Calculated properties

Calculations on electron carriers in YPSe3S (space group No. 2) with HSE06 + spin-orbit coupling yield a Seebeck coefficient at 900 K and a carrier concentration of 1e+18 cm⁻³ of -681 μV/K, a Seebeck coefficient at 900 K and a carrier concentration of 1e+19 cm⁻³ of -483 μV/K, a Seebeck coefficient at 900 K and a carrier concentration of 1e+20 cm⁻³ of -288 μV/K and a Seebeck coefficient at 900 K and a carrier concentration of 1e+21 cm⁻³ of -115 μV/K.

Calculations on electron carriers in r-boron nitride with r2SCAN + spin-orbit coupling yield a Seebeck coefficient at 600 K and a carrier concentration of 1e+18 cm⁻³ of -649 μV/K, a Seebeck coefficient at 600 K and a carrier concentration of 1e+19 cm⁻³ of -451 μV/K, a Seebeck coefficient at 600 K and a carrier concentration of 1e+20 cm⁻³ of -258 μV/K and a Seebeck coefficient at 600 K and a carrier concentration of 1e+21 cm⁻³ of -99 μV/K.

With HSE06 + spin-orbit coupling, we obtain for electron carriers in MgTa2O6 (magnesium ditantalate) (space group No. 150) a (S²σ/τ)_max at room temperature of 9.2 ×10¹⁰ W/(m K² s), a (S²σ/τ)_max at T = 600 K of 17 ×10¹⁰ W/(m K² s) and a (S²σ/τ)_max at T = 900 K of 22 ×10¹⁰ W/(m K² s).

With r²SCAN, we obtain for GdY3O6 (space group No. 5) (600 K) a 50% thermal conductivity accumulation frequency at 100 nm grain size of 63 1/cm and a 90% thermal conductivity accumulation frequency at 100 nm grain size of 139 1/cm.

With r2SCAN+rVV10, we obtain for AgSbS (space group No. 62) (300 K) a lattice thermal conductivity of 0.56 W/mK, a lattice thermal conductivity without isotope scattering of 0.56 W/mK, a lattice thermal conductivity κL for 100 nm grains of 0.52 W/mK, a phononic thermal diffusivity of 0.38 mm²/s, an isochoric volumetric heat capacity of 1.47 MJ/(m³ K) and a heat-capacity-weighted mean anharmonic linewidth relative to frequency (%) of 7.6.

Calculations on BaMn(PO4)2 (space group No. 12) (600 K) with r2SCAN+U yield an intragranular κ_lat along the a axis (grain size 100 nm) of 1.6 W/mK, a κL along b in a single 100 nm grain of 2.5 W/mK and a lattice thermal conductivity κL of an individual 100 nm crystallite along the c axis of 1.1 W/mK.

With r²SCAN, we obtain for Sr2MnN3 (space group No. 64) (300 K) an intragranular κ_lat along the a axis (grain size 100 nm) of 3.2 W/mK, a κL along b in a single 100 nm grain of 2.1 W/mK and a lattice thermal conductivity κL of an individual 100 nm crystallite along the c axis of 2.7 W/mK.

With r²SCAN, we obtain for CuCoPtS4 (space group No. 74) (300 K) an intragranular κ_lat along the a axis (grain size 100 nm) of 8.3 W/mK, a κL along b in a single 100 nm grain of 9.3 W/mK and a lattice thermal conductivity κL of an individual 100 nm crystallite along the c axis of 6.8 W/mK.